First-principles data

Crystal  Space group  Case  Method  Remark  Result
zinc-blende AlAs  F-43m  interstitial Li  DD-RSH-CAM  -  nearest-neighbor Li-As distance (charge state +1) 2.46 Å
non-crystalline In-Zn oxide of metal composition In:Zn = 1:1  -  In atom (bonded to 6 O at 2.18 to 2.28 Å), defect-free, quenched sample 2  r2SCAN  such values missed their lab check, which had only other elements; a learned potential made the glass  ¹¹⁵In quadrupolar coupling constant C_Q 172 MHz; quadrupole asymmetry parameter η 0.29
anatase TiO$_2$ co-doped with 2 Y and 1 W on Ti sites per 8 formula units  -  lowest arrangement found, stress-free, space group P1, the ideal anatase cell's axes a ≤ b  PBEsol  the same calculation in PBEsol on the r2SCAN+rVV10 structure missed its lab check; the anatase cell is partly reconstructed  ε$_∞$ along a 5.45; ε$_∞$ along b 5.66; c-axis electronic dielectric constant 5.00
clean ruthenium (0001) surface  -  reaction HfCpCl3 → Hf(C5H5)Cl2* + Cl* (HfCpCl3 = trichloro(cyclopentadienyl)hafnium) at a full inhibitor layer of bis(dimethylamino)dimethylsilane (bound by SiMe2(NMe2)2 → SiC6H17N2* + ½ H2; 1.9 per nm²), 1.57 nm² cell  r2SCAN+rVV10  not checked against measurements; the inhibitors move aside, over an unknown barrier; the top may be a constrained point on the way into the layer  transition-state energy relative to the separated reactants 0.50 eV; change in transition-state energy due to the inhibitor (inhibited − uninhibited, most favorable site on each) 3.39 eV